DFT results

Task: estimate the HSE06 band edges on the r2SCAN+rVV10 line-up result for a short-circuited TiN(111)/Hf₀.₅Zr₀.₅O₂(001)/TiN(111) capacitor with a polar Pca2_1 film and Ti-terminated electrodes (8-cation-layer single-domain film, chemically ordered alloy, rock-salt TiN electrodes strained to match it, abrupt interfaces, polarization relative to cubic fluorite, N-enriched top interface (1/2 atom added per outermost cation), polarized toward the top electrode) (remark: this method missed its lab check; a band edge is near the Fermi level in r2SCAN+rVV10, so carriers may spill into the film).
Answer: φBn at the interface where P points from the electrode into the film 1.25 eV, electron Schottky barrier height with polarization pointing toward the interface 0.72 eV, hole SBH at the interface on the tail side of the polarization vector 4.49 eV and hole barrier Φh at the interface with positive bound polarization charge 5.02 eV

Task: estimate the RPBE ΔSCF on r2SCAN+rVV10 geometries result for a C atom (bonded to 2 C and N, and to Ir of the surface) of intact adsorbed aniline on Ir(111) surface with a 1/4 ML (2×2) oxygen overlayer in fcc hollow sites (adsorbed at an areal density of 0.98/nm²) (remark: not checked against measurements; a bond of the surface opens).
Answer: core-level C 1s binding-energy shift (relative to C bonded to N and 2 C in gaseous aniline, after adding the adsorbate-free surface's work function) 0.00 eV

Task: estimate the r2SCAN ΔSCF on r2SCAN+rVV10 geometries result for an N atom (bonded to 2 Si and 2 Ni of the surface) of adsorbed atomic N on bare NiSi(010), in the setting Pnma, whose b is the shortest axis (coverage 0.89 per nm²) (remark: not checked against measurements; the thin slab distorts; the surface is metastable, as it has a lower form).
Answer: N 1s chemical shift from nitrogen bonded to 3 H in the free NH₃ molecule, vacuum-referenced by adding the adsorbate-free surface's work function -4.20 eV, initial-state component of the N 1s XPS chemical shift with respect to N coordinated by 3 H in gaseous NH₃, after addition of the adsorbate-free substrate's work function 1.25 eV and screening contribution to the N 1s binding energy shift with respect to N bound to 3 H in gaseous NH₃, with the work function of the adsorbate-free surface added -5.45 eV

Task: estimate the r2SCAN+rVV10 result for Si dangling bond back-bonded to one Ge, one O and one Si near the interface of HfO₂/SiO₂ on Si₀.₇₅Ge₀.₂₅(001) pseudomorphically strained to Si (0.6 Å into the Si0.75Ge0.25 from interface 1, the upper (001) face of Si0.75Ge0.25 against SiO2, total charge 0, reaction: Si-F + H2O → Si-OH + HF) (remark: one path at one site in one model; more than one step, with one saddle converged; not checked against measurements).
Answer: activation barrier in the forward direction 3.17 eV and reverse activation energy 1.31 eV

Q: What does PBE0-D3(BJ)//ωB97X-D3(BJ) give for the gas-phase dissociative electron attachment e⁻ + Al(iPr)Cl2 → AlCl2 + iPr⁻ (remark: not checked against measurements)?
A: The reaction threshold energy from thermochemistry at 0 K is 3.34 eV.

Q: What does r2SCAN give for an As DB [one Al, one Ga, one In back-bonded] near the Al₂O₃/As-terminated In₀.₅Ga₀.₅As(001) interface (1.0 Å into the In0.5Ga0.5As from interface 2, the lower As-terminated (001) face of In0.5Ga0.5As against Al2O3, total charge +1, reaction: As-H → bare As + H in a nearby bond) (remark: one path at one site in one model; the bonds that change differ from those named; an end point may not be fully relaxed; the products have a lower arrangement; not checked against measurements)?
A: The energy of the final state relative to the neutral passivated site alone and a hole at the valence edge of In0.5Ga0.5As is 0.95 eV.

Task: estimate the r2SCAN+rVV10 result for an inhibitor layer of 1,3-diisopropylimidazol-2-ylidene (bound by IiPr → C9H15N2* + ½ H2) on clean Mo(110) surface (supercell area 1.54 nm², surface density 0.7 molecules per nm²).
Answer: work function 3.64 eV

Q: What does harmonic transition-state theory on optB88-vdW//rev-vdW-DF2 give for the reaction Al(CH3CH(CH2)CH3)2(Cp)* → Al(CH3CH(CH2)CH3)(Cp)* + CH3CH(CH2)CH3* on Al-terminated γ-TiAl(110) (remark: the same calculation in rev-vdW-DF2 missed its lab check on barriers; the saddle has no imaginary mode on a rigid slab)?
A: The log10(kf/s⁻¹) at 200 °C is 12.0, the log10(kf/s⁻¹) at 300 °C is 12.1, the log10(kf/s⁻¹) at 400 °C is 12.2, the log10 of the reverse reaction rate per site in s⁻¹ at unit coverages and 300 °C is 6.0 and the log10 of the reaction probability per gas-surface collision at 300 °C is -0.1.

Q: What does r2SCAN with HSE06 band edges give for interstitial C in ScAl7N8 (space group Cm) (an ordered alloy, in the growth that favours it most, with chemical potentials relative to the elements of 0 eV for C) (remark: a lower state may be missing; not checked against measurements)?
A: The defect formation enthalpy with the Fermi energy at midgap is 5.23 eV.

Q: What does r2SCAN give for a Zn atom (neighbours O at 1.93, 1.93 and 2.06 Å; H at 1.71 Å; nearest metal Zn at 2.97 Å; 1.71 Å from the defect) at interstitial H (charge -1; as H on metal; nearest metals Zn at 1.7 Å, In at 1.9 Å, Zn at 3.2 Å, Ga at 3.3 Å and Ga at 3.3 Å) in amorphous indium gallium zinc oxide with an atomic ratio of In:Ga:Zn = 1:1:2 (remark: not checked against measurements; a learned potential made the glass; usually not the lowest form at this charge; without the cell's charged background, about 0.2 eV higher per unit of positive charge; with the core hole its sign may differ)?
A: The initial-state Zn 1s core-level shift (CLS) from the mean Zn binding energy in the defect-free film is 0.27 eV and the initial-state zinc 1s core-electron binding energy minus that of the same atom without the defect is 0.31 eV.

Task: estimate the r2SCAN-D4//ωB97X-D3(BJ) result for the gas-phase DEA channel V(OH)₄ + e⁻ → V(OH)₃ + OH⁻ (remark: not checked against measurements).
Answer: reaction threshold energy from thermochemistry at 0 K 2.57 eV

Task: estimate the rev-vdW-DF2 result for substitutional Cl at a top-layer Co site of the Co/Si-terminated CoSi₂(110) surface (Cl displaced from the lattice site after relaxation).
Answer: vertical position of Cl above the clean surface's outermost atoms 1.68 angstrom, Cl off-centering distance 2.37 angstrom, Cl–Si NN distance 2.13 angstrom, Bader effective charge of Cl -0.72 e and maximum host-atom displacement Δr_max 0.43 angstrom

Task: estimate the LAK on r2SCAN geometries result for an O atom (bonded to 2 In and 1 Ga; 1.62 Å from the defect) at interstitial H (charge -1; as a hydroxyl; nearest metals Ga at 2.5 Å, Ga at 2.6 Å, Ga at 2.6 Å, In at 2.9 Å and In at 2.9 Å) in amorphous In-Ga-Zn oxide (In:Ga:Zn = 2:3:1) (remark: such values missed their lab check; a learned potential made the glass; it may ionize in a larger cell; metals trap two of the electrons, and in HSE06 such forms are almost never as stable as charge +1).
Answer: ¹⁷O NMR quadrupolar coupling parameter C_Q 3.49 MHz

Q: What does r2SCAN ΔSCF on r2SCAN+rVV10 geometries give for a Ti atom (in C6H18N3Ti; bonded to 3 N, and to 2 O of the surface) of the adsorbed product of the step Ti(NMe2)4 → Ti(NMe2)3* + NMe2* on Ru(0001) slab with an ordered (2×2) overlayer of O adatoms in threefold hcp positions (¼ monolayer) (adsorbed at an areal density of 0.99/nm²) (remark: not checked against measurements; the product may have lower forms; less sure for a transition metal in a compound)?
A: The core-level Ti 2p3/2 binding-energy shift (relative to Ti bonded to 4 N in gaseous Ti(NMe2)4, after adding the adsorbate-free surface's work function) is 0.03 eV, the initial-state part of the Ti 2p3/2 shift (relative to Ti bonded to 4 N in gaseous Ti(NMe2)4, after adding the adsorbate-free surface's work function) is 2.55 eV and the final-state (screening) part of the Ti 2p3/2 shift (relative to Ti bonded to 4 N in gaseous Ti(NMe2)4, after adding the adsorbate-free surface's work function) is -2.52 eV.

Task: estimate the r2SCAN+rVV10 result for wurtzite Al0.67Sc0.33N with Hf on 6.25% of the cation sites and compensating vacancies on 2.08% of the cation sites (stress-free, one quasi-random Al28Sc16Hf3N48 cell).
Answer: effective coordination number of aluminum 4.0, mean bond length at Al sites 1.909 angstrom, effective coordination number of scandium 4.0, mean bond length at Sc sites 2.082 angstrom, effective coordination number of hafnium 4.2 and mean bond length at Hf sites 2.067 angstrom

Task: estimate the HSE06 result for O-deficient site (V_O) with added H close to the a-HfO₂/a-In₂O₃ interface (z = 2.4 Å into amorphous In₂O₃, with z = 0 at interface 1) (remark: one site in one model; the passivant doesn't stay bonded at the defect).
Answer: total spin magnetic moment (q = +3) 0.00 Bohr magnetons, H–O bond length, the shortest bond of the H atom, in charge state +3 0.967 angstrom and net atomic charge on the H atom from IAO population analysis, charge state +3 0.39 e

Task: estimate the PBEsol result for Ru_6 on clean Ti-terminated TiN(111) (energetically best arrangement flat on the substrate) (remark: the slab's magnetism may be an artefact).
Answer: d_min(Ru-Ru) in the cluster 2.61 angstrom, shortest interatomic distance to Ti in the surface 2.39 angstrom, cluster charge by Bader (QTAIM) partitioning -4.52 e, net Hirshfeld spin moment of the cluster 0.0 Bohr magnetons and E_adh (vs. isolated cluster at its as-adsorbed geometry, positive if bound) 26.43 eV

Task: estimate the PBEsol result for a 3-atom Au cluster on bare α-Al2O3(0001) (unreacted with the surface) (remark: the same calculation in r2SCAN+rVV10 missed its lab check; the flat form isn't level).
Answer: energy of the heaped or upright form less the flat-lying form 0.29 eV

Task: estimate the optB88-vdW//rev-vdW-DF2 result for the dissociation of adsorbed SiHBr into adsorbed SiH and Br on Si/Ti-terminated C54 TiSi₂(131) (a < b < c setting) (remark: the same calculation in rev-vdW-DF2 missed its lab check).
Answer: activation energy from the adsorbed reactant 0.02 eV

Task: estimate the HSE06 (partly with r2SCAN force constants) + T-matrix and Boltzmann transport result for a carbon dopant on an antimony site (CSb) in AlSb (space group F4̄3m) ([defect] = 1×10²⁰ cm⁻³, q = -1, ignoring scattering from mobile carriers) (remark: the same calculation in r2SCAN missed its lab check on dopants that give free carriers; the defect's scattering is probably a little low).
Answer: phonon thermal conductivity kph at room temperature for a Casimir length of 20 nm 3.96 W/m·K, phonon thermal conductivity kph at room temperature for a Casimir length of 100 nm 7.90 W/m·K and phonon thermal conductivity kph at room temperature for a Casimir length of 1000 nm 15.6 W/m·K

Q: What does HISS give for a peroxide center from intrinsic hole trapping in amorphous InGaZnO₄ (q = +2) (within a few angstroms of one oxygen site at the valence band top, originally bonded to zinc at 1.91 Å and indium at 2.04 and 2.10 Å, Fermi level at the conduction band bottom, relative to the film without the defect) (remark: a learned potential made the glass; not checked against measurements, and a related check on crystals missed; one site in one model)?
A: The defect formation energy, q = +2 is 4.08 eV.

Q: What does r2SCAN+rVV10 give for polar orthorhombic (Pca21) Hf₀.₅Zr₀.₅O₂ with Ga on 6.25% of the cation sites and compensating vacancies on 1.56% of the O sites ((001) film, 0% biaxial strain, Hf₁₅Zr₁₅Ga₂O₆₃ SQS cell, single domain, axis 1 = long axis, axis 3 ∥ P (fluorite reference))?
A: The clamped-ion e33 is 0.58 C/m², the internal-strain contribution to the piezoelectric constant e33 is -1.81 C/m² and the clamped-ion elastic modulus C33 is 443 GPa.

Q: What does ωB97M-V//PBE0-D3(BJ) give for the gas-phase reaction Ta(tBu)F4 → TaF4 + tBu?
A: The bond strength as the dissociation enthalpy at T = 298 K is 247.6 kJ mol⁻¹, the Gibbs energy change on reaction at 298 K and 1 bar is 191 kJ mol⁻¹, the Gibbs energy change on reaction at 500 K and 1 bar is 151 kJ mol⁻¹ and the Gibbs energy change on reaction at 700 K and 1 bar is 112 kJ mol⁻¹.

Q: What does r2SCAN+rVV10 give for rutile TiO₂ with 3 Ti replaced by Ge in a supercell of 8 formula units (one SQS supercell relaxed to zero stress, C2/m symmetry) (remark: not checked against measurements)?
A: The proportion of the valence band edge derived from oxygen states is 0.99, the normalized projection of the CBM onto Ti atoms is 0.84, the normalized projection of the CBM onto O atoms is 0.09 and the normalized projection of the CBM onto Ge atoms is 0.07.

Q: What does r2SCAN with half a core hole give for an O atom (neighbours In at 2.06 Å (which has 5 O), In at 2.13 Å (5 O), In at 2.21 Å (5 O), In at 2.45 Å (5 O); 2.4 Å from the defect) at an O vacancy (charge +2; the missing O was bonded to 2 In and 2 Ga; nearest metals Ga at 2.2 Å, In at 2.3 Å, In at 2.5 Å, Ga at 2.8 Å and Zn at 3.3 Å) in amorphous indium gallium zinc oxide with an atomic ratio of In:Ga:Zn = 4:1:1 (spectral broadening 1 eV, measured ZnO peak used as the energy calibration standard) (remark: such values missed their lab check; a learned potential made the glass; includes a lasting rearrangement of the glass)?
A: The onset energy of the oxygen K-edge NEXAFS spectrum at the 0.25 Mb level is 531.28 eV, the intensity-weighted mean energy of the O K-edge absorption (528–548 eV) is 538.20 eV, the energy position of peak 1 of 5 in the O K-edge X-ray absorption near-edge structure is 533.3 eV, the O K-edge photoabsorption peak location (no. 2 of 5) is 535.7 eV, the position of the 3rd of 5 oxygen K-edge X-ray absorption peaks is 538.8 eV and the location of the 4th of 5 maxima in the O K-edge absorption cross-section is 540.6 eV.

Task: estimate the r2SCAN+rVV10 result for the etch step CH2F2(g) → CH2F (on 1 N) + F (on 1 Si) (CH2F2 breaking its C-F bond) on bare β-Si₃N₄(0001) slab (simulation cell of 1.50 nm²) (remark: the surface is metastable, as it has a lower form; so low a frequency is only rough).
Answer: lower limit on the imaginary-mode frequency νi at the saddle point 100 cm^-1

Task: estimate the r2SCAN with semicore states result for a Ga atom (bonded to 4 O at 1.84 to 1.90 Å) in Ga₂O₃ with an amorphous structure (quenched, defect-free, sample ID 3) (remark: such values missed their lab check; a learned potential made the glass; the sign means little, as η is near 1).
Answer: C_Q (e²qQ/h) of ⁷¹Ga 17.1 MHz

Task: estimate the B3LYP-D4/C-PCM result for the first intermediate in the aqueous cleavage of the Mo-O bond of MoO2(OH)-OMoO2OH (a cluster model of MoO3) by HF with H3O⁺ (3 further explicit waters, etchant at 1 mol/L, its parts already together, a path on which the metal first binds the new group; at this point: with the bond whole and a new group other than water on the metal).
Answer: d(Mo–O) for the bond to the leaving group 1.915 angstrom, molybdenum–fluorine distance in the new bond 1.946 angstrom and angle subtended at the central atom by the added group and the leaving group 152 deg

Q: What does r2SCAN give for ZnO (P63mc) with Mg on 2.78% of the Zn sites (1.2×10²¹ cm⁻³) (periodic array of neutral dopants, at the undoped r2SCAN lattice) (remark: not checked against measurements)?
A: The direction-averaged linear strain of the lattice at zero stress is -0.012 %, the relative change in lattice parameter c on relaxing the cell is -0.068 %, the strain normal to the c axis if the cell were allowed to relax is 0.016 %, the fractional lattice constant change divided by dopant number density is -0.10 Å³ and the calculated band gap change due to dopant-induced lattice strain alone is 0.002 eV.

Task: estimate the r2SCAN on r2SCAN+rVV10 geometries result for a surface Si atom (bonded to 3 O, and to C of the adsorbate; 1.3 Å below the adsorbate-free surface's top heavy atom) beside reacted CO (inserted into a surface Si-O bond) on dehydrated amorphous SiO₂ with strained, exposed Si sites and 1.4 free OH/nm² (adsorbed at an areal density of 0.69/nm²) (remark: one small patch, and a learned potential made the glass; the surface is metastable, as it has a lower form; other products may be lower).
Answer: Bader charge on Si in the ground state 3.10 e and QTAIM charge of Si in the presence of the core hole, including the hole's charge 2.92 e

Q: What does r2SCAN give for the Pd3Si-terminated Fe2P-type Pd2Si(0001) / 4 atomic planes of hcp Ru(0001) / Pd3Si-terminated Fe2P-type Pd2Si(0001) junction (stacking sequence from the bottom, 3:19:3 surface-cell match, coherency strain at most 3.3%, relative azimuthal rotation of close-packed rows between neighbours 3° then 3°, untwinned leads of identical orientation) (remark: an idealized interface; a lower structure may exist)?
A: The interlayer spacing (between the lower Pd2Si and the Ru) is 2.32 Å, the smallest nearest-neighbour Si–Ru separation between the lower Pd₂Si crystal and the ruthenium is 2.37 angstrom and the smallest nearest-neighbour Pd–Ru separation between the lower Pd₂Si crystal and the ruthenium is 2.67 angstrom.

Task: estimate the rev-vdW-DF2 result for Al/Ni-terminated NiAl(110) with one Ni atom 4.2 Å below the surface replaced by Sb (remark: this method missed its lab check on pure metals).
Answer: substitution energy ΔE_sub (Sb source: SbH₃ gas minus 3/2 H₂, Ni sink: bulk ferromagnetic Ni) 2.67 eV